wurtzite HgSe (P63mc); SCAN; calculated band gap: 0.00 eV [experimental value: HgSe (F-43m): band gap 0.0 eV (zero-gap material)]
calcium lead bismuth oxide (Ca2PbBiO6) (R3, no. 146), biaxially strained by -1.5% in the (10-10) plane, cell otherwise fixed; PBEsol; density of states N(E) averaged over approximately E_F ± 0.2 eV: 0.213 states/eV per atom; strain energy: 5.903 meV/atom; average in-plane normal stress (+ tensile, − compressive): -4.037 GPa
cesium chromium telluride (CsCrTe2) (R3m, no. 160), biaxial ε_∥ = -1%, (0001) plane; r2SCAN; average electron effective mass: 0.36 m_0
Zr3NO (R-3, no. 148), [1-100]–[0001] shear strain: +1.12%; MS-B86bl; calculated band gap: 0.00 eV
C4H10N2S4 (P21/c), +1.5% shear strain between [010] and [001]; r²SCAN+D3(BJ); average electron effective mass: 1.31 m_0
iridium cobalt nickel silicide (IrCoNi2Si8) (R-3m, no. 166), under 6 GPa; r²SCAN+SOC; density of states N(E) averaged over approximately E_F ± 0.4 eV: 0.172 states/eV per atom
yttrium manganese sulfide (Y2MnS4) (Cmc21, no. 36), ferromagnetic configuration; TM; magnetic moment per atom: 0.71 μ_B/atom
Ti-Pb compound Ti5Pb3 (P63/mcm, no. 193), uniaxially strained by +2.4% along [0001]; vdW-DF; density of states N(E) averaged over approximately E_F ± 0.4 eV: 1.104 states/eV per atom